At the r²SCAN+rVV10 level, cubic HfTc₂Sb (Fm3̄m, cubic) shows an average volume per atom of 16.6 Å³ per atom.